Simulation summary

With r2SCAN meta-GGA, we obtain for LiRaB3S6 (space group Cc, No. 9) a formation energy of -1.1 eV/atom.
Calculations on intermetallic VCrNi6 (space group Amm2, No. 38) with r2SCAN meta-GGA yield a formation energy of 0.0 eV/atom.
With r2SCAN meta-GGA, we obtain for Zn2GeF6 (space group P-31m, No. 162) a formation energy of -2.4 eV/atom.
Calculations on V4GaSn (space group P4/mmm) with r2SCAN meta-GGA yield a formation energy of -0.2 eV/atom.